DFT results

r2SCAN+U gives BiCoIrO<sub>6</sub> [P4<sub>2</sub>nm] (at 600 K) a frequency ω at which the normalized cumulative κ<sub>L</sub> reaches 50% of 60 cm⁻¹ and a frequency ω at which the normalized cumulative κ<sub>L</sub> reaches 90% of 132 cm⁻¹.